Computed values

GGA-PBEsol run on TaLu2Ba (P-6m2, #187) finished: density ρ = 10.00 g/cm3, ⟨dNN⟩ = 3.126 Å, a = 3.332 Å, unit cell dimension c = 11.54 Å, mean bond length between the Ta site and its 12 nearest neighbours = 3.195 Å
PBE+D3(BJ) run on SbVS4 (P-6m2), spins alternating (10-10) planes finished: density ρ = 4.410 g/cm3, ⟨dNN⟩ = 2.501 Å
GGA-PBE run on Ni3CoGe2Si2 (Pm, #6) finished: density ρ = 7.049 g/cm3, ⟨dNN⟩ = 2.309 Å, a = 5.292 Å, cell length b = 3.346 Å, unit cell dimension c = 5.807 Å, conventional unit-cell parameter β = 90.04 degrees
rev-vdW-DF2 run on Ge2InGaTe5 (P3m1, #156) finished: density ρ = 6.282 g/cm3, ⟨dNN⟩ = 2.887 Å, a = 4.198 Å, unit cell dimension c = 16.76 Å, mean bond length between the In site and its 6 nearest neighbours = 3.018 Å
GGA-PBEsol run on SnHf2Ca2Cl5 (Immm, #71) finished: density ρ = 5.250 g/cm3, ⟨dNN⟩ = 2.676 Å, a = 4.036 Å, cell length b = 7.183 Å, unit cell dimension c = 16.00 Å, mean bond length between the Sn site and its 6 nearest neighbours = 2.878 Å
GGA-PBEsol run on Au2SnTe3 (Imm2) finished: density ρ = 7.779 g/cm3, ⟨dNN⟩ = 2.710 Å, a = 4.554 Å, cell length b = 13.40 Å, unit cell dimension c = 6.265 Å, mean bond length between the Te site and its 4 nearest neighbours = 2.750 Å
GGA-PBEsol run on GaIn2N2As (Imm2, #44) finished: density ρ = 6.358 g/cm3, ⟨dNN⟩ = 2.163 Å, a = 3.515 Å, cell length b = 3.744 Å, unit cell dimension c = 15.97 Å, mean bond length between the N site and its 4 nearest neighbours = 2.147 Å
GGA-PBE run on Be3HgCdSe5 (Imm2, #44) finished: density ρ = 5.592 g/cm3, ⟨dNN⟩ = 2.355 Å, a = 3.874 Å, cell length b = 3.874 Å, unit cell dimension c = 29.08 Å, mean bond length between the Be site and its 4 nearest neighbours = 2.286 Å
GGA-PBEsol run on PtPdBr4 (Pc, #7) finished: density ρ = 6.400 g/cm3, ⟨dNN⟩ = 2.432 Å, a = 6.231 Å, cell length b = 8.214 Å, unit cell dimension c = 6.500 Å, conventional unit-cell parameter β = 104.3 degrees
GGA-PBE run on AlScMgO4 (Aem2, #39), P = 6 GPa finished: density ρ = 3.472 g/cm3, ⟨dNN⟩ = 1.869 Å, mean bond length between the Al site and its 4 nearest neighbours = 1.796 Å
GGA-PBEsol run on rock-salt ScN (Fm-3m), -1% biaxial strain in the (001) plane finished: density ρ = 4.466 g/cm3, ⟨dNN⟩ = 2.210 Å, minimum first-shell coordination distance d_min of N = 2.210 Å, first-shell N bond distance (max.) = 2.244 Å, out-of-plane strain normal to (001) = 0.502 % [experiment: unstrained ScN (cubic, Fm-3m): density 4.21 g/cm³ (theoretical density)]
r²SCAN run on ZnCd5O6 (P2/m, #10) finished: density ρ = 7.934 g/cm3, ⟨dNN⟩ = 2.285 Å, a = 5.704 Å, cell length b = 3.289 Å, unit cell dimension c = 8.072 Å, conventional unit-cell parameter β = 90.14 degrees
GGA-PBEsol run on In2S3 (Cc) finished: density ρ = 4.260 g/cm3, ⟨dNN⟩ = 2.457 Å, a = 11.96 Å, cell length b = 6.932 Å, unit cell dimension c = 7.345 Å, conventional unit-cell parameter β = 123.5 degrees [experiment: In2S3 (I41/amd): density 4.63 g/cm³]
r²SCAN run on ZnAuH2 (P4/mmm, #123) finished: density ρ = 8.683 g/cm3, ⟨dNN⟩ = 1.927 Å, a = 3.118 Å, unit cell dimension c = 5.201 Å, mean bond length between the Au site and its 8 nearest neighbours = 3.032 Å
rev-vdW-DF2 run on Sn6C5Ge (P3m1, #156) finished: density ρ = 6.484 g/cm3, ⟨dNN⟩ = 2.240 Å, a = 3.644 Å, unit cell dimension c = 18.82 Å, mean first-shell distance at the Sn site = 2.217 Å
r²SCAN run on zirconium orthosilicate (ZrSiO4) (F-43m, #216) finished: density ρ = 2.172 g/cm3, ⟨dNN⟩ = 1.676 Å, a = 8.246 Å, mean bond length between the Zr site and its 4 nearest neighbours = 1.949 Å [experiment: ZrSiO4 (α, I41/amd): density 4.7 g/cm³]